Calculations on a (10-13)-oriented surface of Fe<sub>2</sub>Co<sub>3</sub>Si (iron cobalt silicide) (P-3m1, #164) with r²SCAN yield a surface energy of 2.56 J/m2.